First-principles data

1. W3MoRu2 (Cmmm): PET-OMat-S (machine-learned potential) volume 15.4 Å³ per atom
2. AlPSZn (R3m, No. 160): DD-RSH-CAM calculated band gap 3.36 eV
3. As2B4PSb (Pmm2, No. 25): GGA-PBEsol (remark: doubtful) mean electronic relative permittivity 10.39, mean lattice thermal conductivity at 300 K 168.0 W/(m K), mean lattice thermal conductivity at 300 K with a single isotope of each element 186.8 W/(m K), long-wavelength refractive index (mean over directions) 3.224
4. CdCl6NaRbSn (R3, No. 146): PET-MAD-S 1.6 (machine-learned potential) shear modulus (Hill average) 8.19 GPa, Young's modulus (Hill average) 22.33 GPa, elastic constant C11 40.61 GPa, elastic constant C12 22.18 GPa, elastic constant C13 23.32 GPa, elastic constant C33 30.22 GPa
5. C4CaHgN4S4 (I-4, No. 82): r²SCAN mean electron mass 1.75 electron masses
6. trigonal GST147, uniaxial [11-20] strain of +1.5%, laterally clamped: LDA calculated band gap 0.21 eV [measured: GeSb4Te7 (amorphous): optical gap = 0.5 eV (film, optical transmission)]
7. BCl3 (boron(III) chloride) (P6_3/m, No. 176), P = 2 GPa: vdW-DF3-opt2 (remark: without LO-TO splitting) top optical phonon 906 cm⁻¹
8. Fe2O9PbSr3 (P-3m1, No. 164): r2SCAN+rVV10 volume 12.3 Å³ per atom
9. BeCdS4Zn2 (R3m, No. 160), under biaxial strain of +1.5% in the (0001) plane: GGA-PBEsol energy relative to the unstrained cell 3.571 meV/atom, mean in-plane stress, positive in tension 1.953 GPa
10. Al2B2N5Sc (Imm2, No. 44), keeping the GaAl2B2N5 lattice: SCAN calculated band gap 2.12 eV
11. LaYInAl (Imm2): r2SCAN+SOC density of states within about 0.4 eV of the Fermi level 0.479 states/eV per atom
12. ZnTe (F-43m), -0.8% uniaxial strain along [111]: r²SCAN lowest optical phonon at the zone centre (negative if imaginary) 176.9 cm⁻¹, mean electronic relative permittivity 7.846, long-wavelength refractive index (mean over directions) 2.801 [measured: unstrained ZnTe (cubic, point group -43m, F-43m): refractive index = 3.01 (single crystal, at 616 nm); unstrained ZnTe (zincblende, F-43m): electronic permittivity = 7.3]
13. ClHKNaO (Pm, No. 6): LDA (remark: doubtful: it includes the strain energy of another functional's geometry) energy of formation -1.73 eV per atom
14. La2SrSnO6 (R-3): r²SCAN (remark: without LO-TO splitting) top optical phonon 625 cm⁻¹
15. AlCdScSe3Te (P1, No. 1): GGA-PBEsol (remark: without LO-TO splitting) top optical phonon 357 cm⁻¹
16. HfO8SiSn2 (Cmm2, No. 35): PET-OMAD-S (machine-learned potential) shear modulus (Hill average) 106.2 GPa, Young's modulus (Hill average) 273.6 GPa, Poisson's ratio (Hill average) 0.287, longitudinal speed of sound in a polycrystal 7.055 km/s, transverse speed of sound in a polycrystal 3.853 km/s, elastic Debye temperature 574.2 K